r²SCAN+SOC predicts that a substitutional Pb impurity at the Ag site (Pb(Ag)) in Ba4Ag2Ga (No. 166) (1 in 8) has an electronic density of states near the Fermi level (within about 0.4 eV) of 0.766 states/eV per atom.
rSCAN gives VHfTaC3 (No. 156) an electronic density of states near the Fermi level (within about 0.4 eV) of 0.299 states/eV per atom.
DFT (LDA) gives a substitutional Mo impurity at the Al site (Mo(Al)) in V2AlC MAX phase (1 in 8) an electronic density of states near the Fermi level (within about 0.4 eV) of 0.586 states/eV per atom.
r²SCAN+SOC predicts that neutral H in an interstitial position (H(i)) in Ir2Ga (No. 10) (24-atom cell) has an electronic density of states near the Fermi level (within about 0.4 eV) of 0.492 states/eV per atom.
DFT (r2SCAN) gives a substitutional Pb impurity at the In site (Pb(In)) (site 2 of 2) in Ti12AgIn3 (No. 123) (1 in 6) an electronic density of states near the Fermi level (within about 0.4 eV) of 1.259 states/eV per atom.
DFT (r2SCAN) predicts that a neutral Si-site vacancy (V(Si)) in SrAuSi (No. 194) (24-atom cell) has an electronic density of states near the Fermi level (within about 0.4 eV) of 0.504 states/eV per atom.
DFT (LDA) gives a substitutional Ni impurity at the Pd site (Ni(Pd)) in Pt6PdAl (No. 123) (1 in 4) an electronic density of states near the Fermi level (within about 0.4 eV) of 1.001 states/eV per atom.
optPBE-vdW predicts that ordered Zr0.5Ti0.5Te2 (No. 10) has an electronic density of states near the Fermi level (within about 0.4 eV) of 0.468 states/eV per atom.
OFR2 gives HfCoNiSi3 (No. 160) an electronic density of states near the Fermi level (within about 0.4 eV) of 0.375 states/eV per atom.
DFT (LDA) predicts that a substitutional Ag impurity at the Pd site (Ag(Pd)) (12-fold site) in Pd5Al2 (No. 15) (1 in 20) has an electronic density of states near the Fermi level (within about 0.4 eV) of 0.350 states/eV per atom.
DFT (r2SCAN) gives Sb substituting for Ti in ZrTi2N4 (Cmcm) (1 in 12) an electronic density of states near the Fermi level (within about 0.4 eV) of 0.067 states/eV per atom.
DFT (PBEsol) gives CoPtSe4 (No. 1) an electronic density of states near the Fermi level (within about 0.4 eV) of 0.468 states/eV per atom.
hybrid DFT (HSE06) gives YSc3Pt4Ag4 (No. 8) an electronic density of states near the Fermi level (within about 0.4 eV) of 0.414 states/eV per atom and a mixing energy relative to YPtAg and ScPtAg in the Cmcm structure of 11.52 meV per atom.
DFT (r2SCAN) predicts that a neutral Ta-on-Ru antisite in TaMn4Ru (F-43m) (24-atom cell) (remark: doubtful: the average over energy may be far from the value at the Fermi level itself, and can even change the other way) has an electronic density of states near the Fermi level (within about 0.4 eV) of 1.121 states/eV per atom.
LDA (VWN) gives Cu3Ru3NbIr (P3m1) an electronic density of states near the Fermi level (within about 0.4 eV) of 0.771 states/eV per atom.
DFT (r2SCAN) gives HfW2MoSi7As (Cmmm) (far pair) an electronic density of states near the Fermi level (within about 0.4 eV) of 0.255 states/eV per atom.